Computed values

compound, system, theory, remark, result
an O vacancy with added 2 F near the interface of monoclinic HfO2(001) on amorphous SiO2, 5.9 Å into the monoclinic HfO2 from interface 1, HSE06, one site in one model; its depth differs with its charge; not checked against measurements, "passivation reaction energy (negative if exothermic) exchanging atoms with F2 molecules (Fermi level at mid-gap of monoclinic HfO2) -7.89 eV; passivation reaction energy (negative if exothermic) from 2 HF, releasing H2 (Fermi level at mid-gap of monoclinic HfO2) -2.08 eV"
an N dangling bond (backed by three Ga) with added F near the interface of HfO2 on GaN(0001), "1.2 Å into the GaN from interface 2, the N face, (000-1), of GaN against HfO2", HSE06, "one site in one model; the site was built around H, so may be tight; a lower structure may be missing; the passivant doesn't stay bonded at the defect; the defect moves or rebonds away from this site; its depth differs with its charge; not checked against measurements", "ΔE(passivation) with F2 molecules as the source or sink of atoms, for ε_F at midgap in GaN (negative values exothermic) -2.15 eV; reaction energy of passivation by HF with 1/2 H2 released (negative if exothermic), E_F at mid-gap of GaN 0.75 eV"
O vacancy with added 2 F near the interface of Al-doped HfO2/SiO2 on Si(001), "0.5 Å into the amorphous SiO2 from interface 2, the first interface of SiO2 with HfO2", HISS, one site in one model; not checked against measurements, "ΔE_pass (molecular F2 reference, E_F at Si midgap, negative if exothermic) -9.02 eV; passivation reaction energy (negative if exothermic) from 2 HF, releasing H2 (Fermi level at mid-gap of Si) -2.94 eV"
SiO2 on (001) silicon (model 2), "Si dangling bond (backed by three Si, a centre of the Pb family) with added F near the interface, 1.1 Å from interface 1 on the Si side", HSE06, "one site in one model; the site was built around H, so may be tight; a lower structure may be missing; not checked against measurements", "ΔE_pass (molecular F2 reference, E_F at Si midgap, negative if exothermic) -4.67 eV; ΔE_pass (from HF, 1/2 H2 released, E_F at Si midgap, negative if exothermic) -1.76 eV"
V_O–F complex near the SiO2/polar GaN interface, depth 1.2 Å in a-SiO2 from interface 1 with the Ga face (0001) of GaN, HSE06, one site in one model; not checked against measurements, "ΔE(passivation) with F2 molecules as the source or sink of atoms, for ε_F at midgap in GaN (negative values exothermic) -4.70 eV; reaction energy of passivation by HF with 1/2 H2 released (negative if exothermic), E_F at mid-gap of GaN -1.80 eV"